Simulation summary

orthorhombic Ag3Pd in Pmmn by r2SCAN -> distance between nearest silver atoms 2.83 Å, distance between the nearest palladium and silver atoms 2.85 Å
rhombohedral NpSc6O12 in R-3 by r2SCAN+U -> heat of formation -3.73 eV/atom
cubic IrNiTiHf in F-43m by r2SCAN -> volume per atom 15.5 Å³/atom
C14 Laves phase Tc2Er by r2SCAN -> bulk modulus B0 183 GPa